Computed values

[r²SCAN] Mo2Sc2C3(001) (C2/m), 5.2 Å thick: work function = 4.3 eV
[r²SCAN] InNi2Zr2(100) (Cmmm), 7.8 Å thick: work function = 3.9 eV
[PBEsol] GaZr2(11-20) (P6_3/mmc), 9.6 Å thick: work function = 4.0 eV
[HSE06] AlCu2Pt(010) (C2/m), 5.5 Å thick: work function = 4.5 eV
[HSE06] Co2RhFe(100) (I-4m2), 5.4 Å thick (remark: doubtful: the cells may be in different spin or electronic states, so their differences needn't come from the stated change): work function = 4.2 eV
[r2SCAN+SOC] Ta3As(110) (I-4), 14.5 Å thick: work function = 3.7 eV
[PBEsol+SOC] USb(110) (Fm-3m), 8.6 Å thick: work function = 3.8 eV
[HSE06+D3(BJ)] Pt4S2Se3Te3 (Cm), two-dimensional crystal, 2 layers thick (remark: doubtful: this k-mesh is coarse for a metal): work function = 4.1 eV
[r²SCAN] PdCo2(10-10) (P-62m), 3.9 Å thick: work function = 4.7 eV
[r²SCAN] Rh3W(100) (I4/mmm), 7.6 Å thick: work function = 4.9 eV
[r2SCAN+D3(BJ)] LaC8 (P6/mmm), (10-11) surface, 6.3 Å film: work function = 1.8 eV
[r²SCAN] Zr3Pd2In (P4/mmm), (110) surface, 4.4 Å film: work function = 3.8 eV